Simulation summary

Task: estimate the r2SCAN, of the electrons alone, at long wavelengths result for ZnAl3GeN5 (space group P1).
Answer: birefringence Δn 0.033 and refraction index 2.162

Q: What does r2SCAN+U, of the electrons alone, at long wavelengths give for V2Mo2O11 (space group P1)?
A: The birefringence Δn is 0.550 and the refraction index is 2.321.

Task: estimate the HSE06, of the electrons alone, at long wavelengths result for KLiLu2O4 (space group R3m).
Answer: birefringence Δn 0.161 and refraction index 1.799

Q: What does r2SCAN, of the electrons alone, at long wavelengths give for NaBa4Be2Zr2B6O18ICl2 (space group P42nm)?
A: The birefringence Δn is 0.015 and the refraction index is 1.764.